An O atom (bonded to 2 Ga and 1 Zn; 2.97 Å from the defect) at an O vacancy (charge 0; the missing O was bonded to 3 Ga; nearest metals Ga at 1.4 Å, Ga at 1.7 Å, Ga at 1.9 Å, Zn at 3.5 Å and Zn at 3.5 Å) in amorphous In-Ga-Zn-O (In:Ga:Zn = 1:3:2) was studied in r2SCAN (remark: not checked against measurements; a learned potential made the glass; with the core hole its sign may differ), where its initial-state ΔBE(O 1s) vs. the O mean in the defect-free film equals -0.12 eV and its initial-state O 1s core-level shift (CLS) from the same atom's binding energy in the pristine structure equals -0.26 eV. Within r2SCAN, interstitial Mg at the Frank partial of interstitial type in Si (Fd-3m) (Burgers vector 1/3⟨111⟩, line along ⟨110⟩, fault plane (111), core structure: 5/7 ring, with every atom fourfold, one defect per 15.4 Å of line) (remark: this method missed its lab check) is found to have an E_b to the dislocation (E_b > 0 attractive), E_F at midgap, q_core = 0, q_bulk = +2 of 0.86 eV, a defect–dislocation binding energy for q = +2, positive for attraction of 0.75 eV and a defect–dislocation binding energy for q = +1, positive for attraction of 0.92 eV.